First-principles data

| Compound | Space group | System | Method | Result |
|---|---|---|---|---|
| Al1 Ge1 H1 Sr1 | P3m1 | biaxial ε_∥ = +2%, (0001) plane | PBEsol on HSE06 bands + SOC | isotropically averaged electron mobility μ_e at room temperature 237.4 cm2/V·s; average electron mobility in the strained plane at room temperature 313.3 cm2/V·s; out-of-plane electron mobility at room temperature under in-plane strain 85.73 cm2/V·s; directionally averaged hole mobility at room temperature 226.6 cm2/V·s; average μ_h in the strain plane at room temperature 258.9 cm2/V·s; hole mobility perpendicular to the strained plane at room temperature 162.0 cm2/V·s |
| B2 Mo0.5W0.5 | - | - | PET-OMAD-S (machine-learned potential) | mean atomic volume 15.5 Å³/atom |